With r²SCAN, we obtain for hafnium(IV) nitride (Hf3N4) (I4/mmm, #139) a magnetization M of 0.00 Bohr magnetons per atom.
With band alignment in G0W0 (on r2SCAN's bands), we obtain for the (110) surface plane of AlKTe2 (I4/mcm, #140) (remark: about 2.2 eV more on a face of like energy) an E_vac − E_VBM at the G0W0 level of 4.41 eV, a G0W0 electron affinity of 1.33 eV and a G0W0 driving force for oxygen evolution at pH 7 of -0.85 eV.
Calculations on the (10-12) surface plane of BaO3Sr2 (P-3m1, #164) with the study of adsorption in HSE06+D4 (starting from r2SCAN's structures) yield a ΔE_F* (HSE06+D4) of 0.464 eV.
With r2SCAN+D4, we obtain for the (0001) surface of Ga2Se3 (R-3m) a work function of 6.07 eV.
Calculations on the (001) surface plane of barium tellurite (BaTeO3) (P21/m, #11) with band alignment (HSE06, as a correction to r2SCAN) yield a ΔEc vs cubic SiC (HSE06) of 2.48 eV, a HSE06 hole injection barrier from cubic SiC of -0.81 eV and a lowest carrier injection barrier from cubic-phase SiC calculated with HSE06 for the lowest-energy facet of -0.81 eV.
With r²SCAN, we obtain for Nb5Mo4 (I4/mmm) a magnetization M of 0.00 Bohr magnetons per atom.
Calculations on AlFeNb (Cmcm, #63) with r²SCAN yield a magnetization M of 0.00 Bohr magnetons per atom.
Calculations on the (11-1) surface plane of Co4MnS8 (C2/m, #12) with r²SCAN (remark: on (11−1), next to Co and S) yield a H2 dissociation barrier relative to the adsorbed molecule at the r2SCAN level of 0.52 eV, a r²SCAN barrier height Eb for dissociative chemisorption of gaseous H2 of 0.296 eV, an adsorption energy ΔE_ads of H2 dissociated into neighboring fragments, calculated with r2SCAN of 0.11 eV and an ETS(H2 dissociation, r²SCAN) of 0.30 eV.
With r²SCAN, we obtain for As23Ir8Mn (Pm, #6) a maximum on-site magnetic moment of 3.49 μB, a saturation magnetisation μ_0M_s of 0.00 T and an energy by which FM order is favored over the best competing order of -91 meV per magnetic atom.
Calculations on F6MnNi (R-3, #148) (transition: Curie) with r2SCAN+U fit to orders yield a Curie temperature TC in the mean-field approximation (energy-mapping method) of 63 K, a Curie-Weiss temperature from energy mapping of 60 K, a magnon bandwidth from energy mapping of 27 meV and a spin-wave stiffness D from energy mapping of 26 meV Å². Experiment gives it a Curie-Weiss temperature of 44 K (LiSbF6 type).
With r²SCAN, we obtain for Ga5Mn2Sc (I4/mmm, #139) a mass density of 6.73 g/cm^3, an energy above the lowest-energy combination of other phases of 6 meV per atom, an atomisation energy per atom of 3.45 eV per atom and a DOS at the Fermi level of 0.30 per eV per atom.
Calculations on Te-site Sb (Sb_Te) in ordered Mg0.5Hg0.5Te (R3m, #160) with r2SCAN+rVV10, against HSE06's band edges yield a deepest defect energy level (above the VBM or below the CBM, whichever is closer) of 0.18 eV, a donor ionisation energy (EC − ED) of 0.85 eV, an acceptor energy level EA measured from the top of the valence band of 0.18 eV, a classical carrier capture barrier ΔEb of 1.30 eV and an acceptor PL peak energy of 0.75 eV.
With r²SCAN, we obtain for the (21-31) surface plane of Sn2Zr (P6222, #180) a surface energy of 1.21 J m⁻².
Calculations on GeNb (Immm, #71) with r²SCAN yield a mass density of 7.78 g/cm^3, an energy above the lowest-energy combination of other phases of 105 meV per atom, an atomisation energy per atom of 5.51 eV per atom and a DOS at the Fermi level of 0.24 per eV per atom.
With DD-RSH-CAM with spin-orbit coupling, we obtain for MgCdTe2 (P-4m2) a calculated band gap of 2.62 eV.
With r²SCAN, we obtain for Bi3NiTh5 (P63/mcm, #193) a volume per atom of 29.1 Å³/atom.
With GW (G0W0 from HSE06), we obtain for Ag2GeHgTe4 (I-4, #82) (start: HSE06) a calculated band gap of 0.69 eV.
With r2SCAN+rVV10, we obtain for Gd3InO6 (Ia-3) a magnetization M of 0.00 Bohr magnetons per atom.
With r²SCAN, we obtain for CoGeLaN (P4/nmm, #129) a bulk elastic modulus of 62 GPa.
With HSE06, we obtain for Ba3Nb2O18P4 (P-1, #2) a calculated band gap of 4.90 eV.
With r²SCAN, we obtain for B6Cr5 (Cmmm, #65) a formation energy from the elements of -0.39 eV per atom.
With r²SCAN, we obtain for the (110) surface plane of Au2Ge (Pbcn, #60) a work function of 4.77 eV.
With r²SCAN, we obtain for Ge2Te3 (P1, #1) a magnetization M of 0.00 Bohr magnetons per atom.
Calculations on InS6Sc3 (R3, #146) with r²SCAN yield a formation energy from the elements of -1.79 eV per atom.